Compound, Symmetry, Case, Functional, Result
AgLa5S8, "I-4, No. 82", -, DFT (r2SCAN), a 8.703 Å; unit cell dimension c 8.795 Å
In3CuP2S2, "P-4m2, No. 115", -, DFT (r2SCAN), a 4.084 Å; unit cell dimension c 11.25 Å
W14TaZr, "Cmmm, No. 65", -, DFT (r2SCAN), a 6.376 Å; b 9.049 Å; unit cell dimension c 9.026 Å
wakefieldite (yttrium orthovanadate), -, "tantalum at the yttrium position (Ta_Y), 1 of 6 replaced", DFT (PBEsol), a 7.011 Å; unit cell dimension c 6.219 Å; average nearest-neighbor distance at the 8-coordinate dopant site 2.152 Å; per-atom volume change ΔV/V_0 -3.036 %
M-type GdTaO4, C2/c, "P substituting for O (3-fold site), 1 in 16", DFT (PBEsol), a 7.054 Å; b 11.23 Å; unit cell dimension c 5.130 Å; mean distance between the dopant and the closest atom 2.418 Å; per-atom volume change ΔV/V_0 3.723 %
TlCaBr3, -, two-dimensional structure, hybrid DFT (HSE06), a 4.321 Å; b 12.05 Å; geometric thickness (center to center of the outermost atoms) 4.129 Å
vacancy-ordered double perovskite potassium hexachlorotitanate, -, "barium at the potassium position (BaK), 1 of 8 replaced", DFT (r2SCAN), a 9.798 Å; average nearest-neighbor distance at the 12-coordinate dopant site 3.399 Å; per-atom volume change ΔV/V_0 -0.688 %
BeGeSb2, "I-42d, No. 122", -, DFT (r2SCAN), a 5.869 Å; unit cell dimension c 11.79 Å; theoretical density 5.319 g cm⁻³; average nearest-neighbour interatomic distance 2.499 Å; minimum atomic pair distance r_min 2.449 Å
Pd5AuCu2, I4/mmm, "Ni substituting for Cu, 1 in 8", DFT (r2SCAN), a 5.452 Å; unit cell dimension c 7.786 Å; average nearest-neighbor distance at the 12-coordinate dopant site 2.730 Å; per-atom volume change ΔV/V_0 0.004 %
AlCoIr2, "P3m1, No. 156", -, DFT (PBEsol), a 2.710 Å; unit cell dimension c 8.232 Å; theoretical density 14.91 g cm⁻³; average nearest-neighbour interatomic distance 2.514 Å; minimum atomic pair distance r_min 2.459 Å
SnTa, "P213, No. 198", -, DFT (r2SCAN), a 5.419 Å; theoretical density 12.51 g cm⁻³; average nearest-neighbour interatomic distance 2.751 Å; minimum atomic pair distance r_min 2.751 Å
calcium titanate-type magnesium aluminate, -, "bismuth at the magnesium position (BiMg), 1 of 10 replaced", DFT (r2SCAN), a 2.811 Å; b 9.264 Å; unit cell dimension c 9.460 Å; average nearest-neighbor distance at the 6-coordinate dopant site 2.361 Å; per-atom volume change ΔV/V_0 3.277 %